Calculated properties

## C7H15NO10Zn [P-1]
r²SCAN+rVV10 results
me* (DOS): 8.1 m_e
conduction band effective density of states Nc at room temperature: 5.8e+20 cm^-3
gap to the next-higher conduction band: 0.10 eV
mh: 16 m_e
m*_DOS,h: 16 m_e
NV (300 K): 1.5e+21 cm^-3

## BaCaHgSb2 [Cmc21]
r²SCAN+rVV10 results
me* (DOS): 0.48 m_e
conduction band effective density of states Nc at room temperature: 8.4e+18 cm^-3
gap to the next-higher conduction band: 0.33 eV
mh: 0.26 m_e
m*_DOS,h: 0.30 m_e
NV (300 K): 4.1e+18 cm^-3

## Rb₄GeO₄ [P2₁/c]
r2SCAN meta-GGA results
me* (DOS): 0.40 m_e
conduction band effective density of states Nc at room temperature: 6.4e+18 cm^-3
gap to the next-higher conduction band: 1.47 eV
mh: 14 m_e
m*_DOS,h: 15 m_e
NV (300 K): 1.5e+21 cm^-3

## Rb2CaNiF6 [Fm-3m]
r²SCAN+U results
me* (DOS): 47 m_e
conduction band effective density of states Nc at room temperature: 8.1e+21 cm^-3
energy offset of the next same-spin conduction band: 0.00 eV
mh: 36 m_e
m*_DOS,h: 36 m_e
NV (300 K): 5.5e+21 cm^-3

## RbZnBrCl₂ [P2₁/m]
r²SCAN+rVV10 results
me* (DOS): 0.43 m_e
conduction band effective density of states Nc at room temperature: 7.1e+18 cm^-3
gap to the next-higher conduction band: 0.63 eV
mh: 3.1 m_e
m*_DOS,h: 5.6 m_e
NV (300 K): 3.3e+20 cm^-3

## LiPdPSe₄ [I4/mcm]
r2SCAN meta-GGA results
me* (DOS): 1.0 m_e
conduction band effective density of states Nc at room temperature: 2.6e+19 cm^-3
gap to the next-higher conduction band: 0.52 eV
mh: 1.0 m_e
m*_DOS,h: 1.0 m_e
NV (300 K): 2.6e+19 cm^-3

## FrUBr₆ [R3̄m]
r²SCAN+U results
me* (DOS): 7.4 m_e
conduction band effective density of states Nc at room temperature: 5e+20 cm^-3
energy offset of the next same-spin conduction band: 0.01 eV
mh: 2.6 m_e
m*_DOS,h: 6.0 m_e
NV (300 K): 3.6e+20 cm^-3

## Sr₂AlHO₃ [I4mm]
r2SCAN meta-GGA results
me* (DOS): 6.0 m_e
conduction band effective density of states Nc at room temperature: 3.7e+20 cm^-3
gap to the next-higher conduction band: 1.15 eV
mh: 1.3 m_e
m*_DOS,h: 3.2 m_e
NV (300 K): 1.4e+20 cm^-3

## RbSc5Te8 [C2/m]
r²SCAN+rVV10 results
me* (DOS): 1.9 m_e
conduction band effective density of states Nc at room temperature: 6.3e+19 cm^-3
gap to the next-higher conduction band: 0.22 eV
mh: 0.33 m_e
m*_DOS,h: 0.42 m_e
NV (300 K): 6.7e+18 cm^-3

## Tl₂AgPu₃O₁₂ [C2/m]
r2SCAN meta-GGA results
me* (DOS): 3.6 m_e
conduction band effective density of states Nc at room temperature: 1.7e+20 cm^-3
energy offset of the next same-spin conduction band: 0.09 eV
energy of the opposite-spin conduction band minimum above the CBM: 0.03 eV
mh: 4.3 m_e
m*_DOS,h: 4.2 m_e

## Sr2ScTaO6 [Fm-3m]
r2SCAN meta-GGA results
me* (DOS): 1.9 m_e
conduction band effective density of states Nc at room temperature: 6.3e+19 cm^-3
gap to the next-higher conduction band: 0.00 eV
mh: 2.0 m_e
m*_DOS,h: 5.8 m_e
NV (300 K): 3.5e+20 cm^-3

## Ba₆PdSe₅ [C2/m]
r²SCAN+rVV10 results
me* (DOS): 3.5 m_e
conduction band effective density of states Nc at room temperature: 1.6e+20 cm^-3
gap to the next-higher conduction band: 0.18 eV
mh: 2.4 m_e
m*_DOS,h: 5.1 m_e
NV (300 K): 2.9e+20 cm^-3

## Al₂V₂O₇ [C2/c]
r²SCAN+U results
me* (DOS): 11 m_e
conduction band effective density of states Nc at room temperature: 8.6e+20 cm^-3
energy offset of the next same-spin conduction band: 0.00 eV
energy of the opposite-spin conduction band minimum above the CBM: 0.95 eV
mh: 4.2 m_e
m*_DOS,h: 2.6 m_e

## CsHgVCl₆ [C2]
r²SCAN+U+rVV10 results
me* (DOS): 9.6 m_e
conduction band effective density of states Nc at room temperature: 7.4e+20 cm^-3
energy offset of the next same-spin conduction band: 1.10 eV
mh: 22 m_e
m*_DOS,h: 9.9 m_e
NV (300 K): 7.8e+20 cm^-3

## Cu2MgCr4S8 [R-3m]
r2SCAN meta-GGA results
me* (DOS): 1.1 m_e
conduction band effective density of states Nc at room temperature: 2.7e+19 cm^-3
energy offset of the next same-spin conduction band: 0.55 eV
energy of the opposite-spin conduction band minimum above the CBM: 0.28 eV
mh: 2.5 m_e
m*_DOS,h: 3.3 m_e

## CaZnOSe [Pca2₁]
r2SCAN meta-GGA results
me* (DOS): 0.25 m_e
conduction band effective density of states Nc at room temperature: 3.2e+18 cm^-3
gap to the next-higher conduction band: 1.25 eV
mh: 1.9 m_e
m*_DOS,h: 3.3 m_e
NV (300 K): 1.5e+20 cm^-3